Computed values

| formula | system | method | remark | result |
|---|---|---|---|---|
| clean Cu(111) surface | F atom (bonded to C) of intact adsorbed CF, surface coverage 1.14 nm⁻² | RPBE ΔSCF on r2SCAN+rVV10 geometries | not checked against measurements | core-level F 1s binding-energy shift (relative to F bonded to H in gaseous HF, after adding the adsorbate-free surface's work function) -3.73 eV |
| an adlayer of RuCp on Ru(10-15) | 1.69 nm² cell | r2SCAN+rVV10//rev-vdW-DF2 | not checked against measurements | mean formation energy per adsorbate (0.6 per nm², against Ru(s), CH4(g) and H2(g)) 4.30 eV; mean formation energy per adsorbate (1.2 per nm², against Ru(s), CH4(g) and H2(g)) 4.36 eV; mean formation energy per adsorbate (1.8 per nm², against Ru(s), CH4(g) and H2(g)) 4.48 eV; mean formation energy per adsorbate (2.4 per nm², against Ru(s), CH4(g) and H2(g)) 4.56 eV; mean formation energy per adsorbate (3.0 per nm², against Ru(s), CH4(g) and H2(g)) 4.82 eV; mean formation energy per adsorbate (3.5 per nm², against Ru(s), CH4(g) and H2(g)) 5.00 eV |